InGaZnO₄ in the amorphous phase, Ga atom (neighbours O at 1.77, 1.87, 1.89 and 1.89 Å; nearest metal Ga at 2.78 Å), undefected host, quenched structure no. 8 / HSE06 ΔSCF on r2SCAN geometries (remark: not checked against measurements; a learned potential made the glass) / Ga 2p binding energy relative to the average for gallium in the defect-free film 0.27 eV
a-InGaO (In:Ga = 3:1), O atom (bonded to 3 In and 1 Ga; 3.25 Å from the defect) at interstitial H (charge +1; as a hydroxyl; nearest metals In at 2.4 Å, Ga at 2.6 Å, In at 2.7 Å, In at 2.9 Å and Ga at 3.2 Å) / r2SCAN (remark: such values missed their lab check; a learned potential made the glass) / ¹⁷O quadrupolar coupling constant C_Q -1.91 MHz / quadrupole asymmetry parameter η 0.68
nitrided SiO₂/Si(001), O atom (bonded to 2 Si at 1.62 to 1.63 Å with an angle of 129°; 3.4 Å from the defect's centre; 2.0 Å into the amorphous SiO2 from the interface) at a Si dangling bond (backed by three Si) with added F (charge 0; 0.6 Å into the Si from the interface) in a stack / HSE06 ΔSCF (remark: atoms' shifts narrowly missed their lab check; one small model of the interface) / O 1s CLS vs. the same atom with the defect absent -0.10 eV
reaction TiCpCl2* → TiCpCl* + Cl* on Al-terminated Al3Ti(110) / harmonic transition-state theory on r2SCAN+rVV10//rev-vdW-DF2 (remark: the same calculation in rev-vdW-DF2 missed its lab check on barriers; may include the slab's own magnetism) / log₁₀ of the forward rate constant kf (s⁻¹) at 200 °C 9.6 / log₁₀ of the forward rate constant kf (s⁻¹) at 300 °C 10.2 / log₁₀ of the forward rate constant kf (s⁻¹) at 400 °C 10.6 / lg(k_rev/s⁻¹) at 300 °C, site-normalised, unit coverages 12.8
W(110) (clean surface), C atom (bonded to 2 C and S, and to W of the surface) of intact adsorbed PhSH, θ = 0.88 nm⁻² / r2SCAN+rVV10 (remark: at best metastable, as a reacted form is lower) / C-C bond length (min) 1.45 Å / length of the longest carbon–carbon bond 1.46 Å / C-S bond distance 1.78 Å / C–W bond length to the surface 2.20 Å / z coordinate relative to the highest non-hydrogen atom of the slab without adsorbate 2.2 Å
bare buckled-dimer Si(100)-p(2×2) + F (6.8 nm⁻²), recoil ejection of F from the surface, 1.18 nm² slab at 0 K, outermost F with 1 bond to substrate Si, launched at 6.918 eV along the outward normal, single run / r2SCAN molecular dynamics / force pulling the F atom back toward the surface at 6.73 fs 4.16 eV/Å / force pulling the F atom back toward the surface at 14.88 fs 3.23 eV/Å / force pulling the F atom back toward the surface at 25.39 fs 1.96 eV/Å / force pulling the F atom back toward the surface at 36.53 fs 1.17 eV/Å / force pulling the F atom back toward the surface at 53.01 fs 0.50 eV/Å
gas-phase dissociative ionization e⁻ + AlMe(AsH3) → AlMe⁺ + AsH3 + 2 e⁻ / PBE0-D3(BJ)//ωB97X-D3(BJ) (remark: not checked against measurements) / 0 K thermochemical limit for the reaction 7.79 eV
gas-phase reaction [Lu(OH)3]2 → 2 Lu(OH)3 / a collision-limit estimate on ωB97M(2)//PBE0-D3(BJ) (remark: not checked against measurements) / log10 of an upper bound on the high-pressure rate constant in s⁻¹ at 200 °C -14.1 / log10 of an upper bound on the high-pressure rate constant in s⁻¹ at 300 °C -8.4 / log10 of an upper bound on the high-pressure rate constant in s⁻¹ at 400 °C -4.4
Ge dangling bond backed by two Si and one Ge near the interface of SiO₂ on relaxed Si₀.₅Ge₀.₅(001), 0.9 Å deep in Si₀.₅Ge₀.₅, measured from interface 1 / r2SCAN (remark: one site in one model; shallow levels aren't counted) / most stable defect charge state with the Fermi energy at the valence-band maximum of Si₀.₅Ge₀.₅ 0.00 e / stable defect charge state at EF = EC of Si₀.₅Ge₀.₅ -1 e
reaction Cu(Me-amd)* → Cu* + Me-amd* on Al-terminated θ-CuAl2(001), Me-amd: N,N'-dimethylacetamidinate / harmonic transition-state theory on rev-vdW-DF2 (remark: this method missed its lab check on barriers; the surface itself rearranges; no saddle, as the path falls straight to the products) / lg(k_rev/s⁻¹) at 300 °C, site-normalised, unit coverages 6.5
alpha-AlF3 (R-3c), Cl on F's site / HSE06 (remark: the host's gap may be too narrow) / (+1/0) defect level above the top of the valence band 2.29 eV / (+1/0) defect level below the bottom of the conduction band 8.24 eV
polar o-phase of ZrO₂ (Pca2_1) with Ge substituting 3.12% of the cations and 3.12% of the O sites left vacant without charge compensation, zero stress, one Zr₃₁GeO₆₂ special quasirandom structure (SQS) / r2SCAN+rVV10 (remark: not checked against measurements) / mean static relative permittivity at constant strain 25.4 / average ion-clamped dielectric constant ε∞ 5.30 / static dielectric constant along the long a axis at fixed strain 21.2 / static relative permittivity εr along the b axis at constant strain 27.4 / static dielectric constant along the polar c axis at fixed strain 27.7
amorphous SiO2, reaction Si-O + HF → Si-F + H-O of one molecule with one Si-O bond, at one 1.65 Å bond picked for a low product, with the attacked Si bonded to 4 O, and the leaving O to 2 Si at an angle of 157° to the bond / r2SCAN+rVV10 (remark: this method missed its lab check on reaction energies; a learned potential made the glass) / change in Gibbs free energy on reaction at 1 bar per gaseous species and 25 °C -0.68 eV / change in Gibbs free energy on reaction at 1 bar per gaseous species and 400 °C -0.12 eV / change in Gibbs free energy on reaction at 1 bar per gaseous species and 900 °C 0.60 eV
monoclinic ordered Ga₀.₁₂₅Al₀.₈₇₅N (Cm, monoclinic), interstitial ruthenium (Ruᵢ), alloy with an ordered atomic arrangement / G0W0@r2SCAN + r2SCAN relaxation energies (remark: a lower state may be missing; less sure for a partly filled d or f shell; an unsure finite-size correction; the host's gap may be too narrow; not converged with the cell's size; not checked against measurements) / (+3/+2) defect level above the top of the valence band 0.91 eV
the reaction Ru(MeCp)* + H* → Ru* + MeCpH* on Ru(0001), MeCpH: 1-methylcyclopentadiene / harmonic transition-state theory on RPBE//rev-vdW-DF2 (remark: the path may rise further; only an estimate, as no saddle converged) / log10 of the forward rate constant in s⁻¹ at 200 °C, per site at unit coverages -9.7 / log10 of the forward rate constant in s⁻¹ at 300 °C, per site at unit coverages -6.2 / log10 of the forward rate constant in s⁻¹ at 400 °C, per site at unit coverages -3.7 / lg(k_rev/s⁻¹) at 300 °C, site-normalised, unit coverages 7.2
wurtzite GaN, arsenic-vacancy pair (AsN–VN), charge 0, spin 1/2, about Cs symmetry, nucleus: Ga with 4 N at 1.94 to 1.96 Å, 5.56 Å from the atom with the most spin, mean of 2 alike / HSE06 (remark: the isotropic part lacks core polarization) / gallium-69 hyperfine parameter along the principal axis of weakest coupling 32.1 MHz / intermediate-magnitude principal value of the ⁶⁹Ga hyperfine tensor 32.2 MHz / ⁶⁹Ga principal hyperfine coupling constant (largest in magnitude) 37.3 MHz
2H-AlN, aluminum-site zirconium (ZrAl), charge +1, atom: N with 4 Al at 1.91 to 1.96 Å and 1 Zr at 2.91 Å, 2.9 Å from the defect / r2SCAN / QTAIM atomic charge of N in the ground state -2.39 e / Bader charge difference Δq of N (defective minus pristine crystal) 0.01 e
aqueous conversion of [Cu(C2H5O7P2)(OH)(H2O)2]²⁻ (square pyramidal, doublet, ligand bound by 2 phosphoryl O, protonated at alcohol O and phosphoryl O) to [Cu(C2H5O7P2)(OH)(H2O)2]²⁻ (square planar, doublet, ligand bound by 1 phosphoryl O, protonated at alcohol O and phosphoryl O), ligand, in any protonation state: 1-hydroxyethane-1,1-diphosphonate / r2SCAN-D4/SMD//B3LYP-D4 with no outer waters (remark: not checked against measurements) / standard Gibbs energy difference (products − reactants) at 25 °C 14.0 kJ mol⁻¹
the reaction TaI* + H* → Ta* + HI* on Si-terminated TaSi2(10-12) / rev-vdW-DF2 (remark: this method missed its lab check) / Ea relative to separately adsorbed reactants 2.70 eV
monoclinic HfO₂, oxygen-site bromine (BrO), O site with Hf coordination number 3 and average bond distance 2.08 Å, supercell moment 1 μB for charge 0, 0 μB for charge -1 / HSE06 / configuration coordinate displacement ΔQ for the 0/-1 transition 1.86 amu^½ Å / largest atomic displacement between the 0 and -1 charge states 0.13 Å
an O vacancy near the interface of amorphous SiO2 on amorphous InGaZnO4 (model 2), 1.8 Å into the amorphous SiO2 from interface 1, total charge 0, reaction: Si-Si + NH3 → Si-NH2 + H-Si / RPBE + transition-state theory with a kT/h prefactor (remark: one path at one site in one model; may include a change elsewhere in the stack; more than one step, with one saddle converged; not checked against measurements) / log10(kf/s⁻¹) with zero-point energy correction at 125 °C 7.0 / log10(kf/s⁻¹) with zero-point energy correction at 400 °C 9.7 / log10(k_reverse [s⁻¹]) at 125 °C, incl. ZPE -9.3 / log10(k_reverse [s⁻¹]) at 400 °C, incl. ZPE 0.0
amorphous ZrO₂ sandwiched between two Pt(111) electrodes, Zr atom (bonded to 7 O at 2.06 to 2.40 Å; 4.8 Å into the amorphous ZrO2 from the electrode's outer plane) in a stack / PBEsol ΔSCF on r2SCAN geometries (remark: atoms' shifts narrowly missed their lab check; one small model of the interface; the shift's zero is unsure by a few tenths of an eV) / Zr 3d core-level shift with respect to the mean binding energy in a-ZrO₂ 3–5.5 Å from the metal 0.11 eV / initial-state contribution to the Zr 3d core-level shift relative to the mean line in the amorphous ZrO₂ at 3 to 5.5 Å from the metal 0.18 eV / final-state (relaxation) component of the Zr 3d chemical shift referenced to the mean peak position in amorphous ZrO₂ at 3 to 5.5 Å from the metal -0.07 eV
Mo(110) slab with a p(2×1) array of O adatoms in threefold-coordinated hollows (½ monolayer), O atom (bonded to C and Hf, and to 2 Mo of the surface) of intact adsorbed Hf(OMe)4, θ = 0.89 nm⁻² / r2SCAN on r2SCAN+rVV10 geometries / Q_Bader of O (ground state) -1.20 e / Q_Bader of O (final state, incl. core-hole charge) -0.75 e / ΔN_Bader of the adsorbate (core-hole state minus ground state, overestimates charge transfer) 0.40
reaction Ti(N(CH3)2)2* + H* → Ti(N(CH3)2)* + HN(CH3)2* on Si-terminated TiSi(210) (axes b < c < a) / rev-vdW-DF2 (remark: this method missed its lab check; a lower minimum lies just before the saddle; only an estimate, as no saddle converged) / Ea relative to separately adsorbed reactants 1.33 eV